According to HSE06, Pd2LuBaP2 (C2/m, no. 12) has a density of electronic states g(E) within roughly 0.4 eV on either side of the Fermi level of 0.211 states/eV per atom.
According to PBEsol, La2Mg (P4/mmm, no. 123) has a density of electronic states g(E) within roughly 0.4 eV on either side of the Fermi level of 1.208 states/eV per atom.
According to r²SCAN, Al3RuNb2 (P63/mmc, no. 194) has a density of electronic states g(E) within roughly 0.4 eV on either side of the Fermi level of 0.621 states/eV per atom.
According to r²SCAN, Sc4La (I4/mmm, no. 139) has a density of electronic states g(E) within roughly 0.4 eV on either side of the Fermi level of 1.741 states/eV per atom, a GH of 14.54 GPa, a Young's modulus (Voigt–Reuss–Hill average) of 39.35 GPa, an ω_max(Γ) of the simulation cell of 199.1 cm-1, a ν_VRH of 0.353 and a longitudinal sound speed in the polycrystalline material of 4.064 km s⁻¹.
According to r²SCAN, In5AgLa (P4/mmm, no. 123) has a density of electronic states g(E) within roughly 0.4 eV on either side of the Fermi level of 0.410 states/eV per atom.
According to r2SCAN+SOC, BiSc4As2Te (Cmmm, no. 65) has a density of electronic states g(E) within roughly 0.4 eV on either side of the Fermi level of 0.326 states/eV per atom and a mixing energy relative to Sc4Bi3Te and Sc4As3Te in the Cmmm structure of 86.32 meV/atom.
According to PBEsol, Ir6TiHfSc4 (C2/m, no. 12) (-0.5% biaxial strain in the (100) plane) has a density of electronic states g(E) within roughly 0.4 eV on either side of the Fermi level of 0.500 states/eV per atom, an energy relative to the unstrained structure of 0.908 meV/atom and an average in-plane stress (σxx + σyy)/2 (tensile > 0) of -1.652 GPa.
According to rVV10, WHf3S8 (P-6m2) has a density of electronic states g(E) within roughly 0.4 eV on either side of the Fermi level of 0.253 states/eV per atom.
According to r²SCAN, Ag2Au5Cd (Immm, no. 71) has a density of electronic states g(E) within roughly 0.4 eV on either side of the Fermi level of 0.283 states/eV per atom, an ω_max(Γ) of the simulation cell of 155.4 cm-1 and a mixing energy relative to Au3Ag and Cd3Ag in the Cmmm structure of -67.97 meV/atom.
According to N12, ordered In3Se0.5S1.5 (Pm, no. 6) has a density of electronic states g(E) within roughly 0.4 eV on either side of the Fermi level of 0.199 states/eV per atom and a mixing energy relative to In3Se2 and In3S2 in the R-3m structure of 2.393 meV/atom.
According to PBEsol, NiCoTi (Imma, no. 74) has a density of electronic states g(E) within roughly 0.4 eV on either side of the Fermi level of 1.340 states/eV per atom, a spin polarisation of the electronic states near the Fermi level of -3.02 %, an ω_max(Γ) of the simulation cell of 409.8 cm-1 and a maximum site-projected spin moment of 0.119 μ_B.
According to HISS+SOC, Cu4Ni2Sn3Sb3 (R32) has a density of electronic states g(E) within roughly 0.4 eV on either side of the Fermi level of 0.306 states/eV per atom and a mixing energy relative to Ni2SnSb and Cu2SnSb in the P-6m2 structure of 8.094 meV/atom.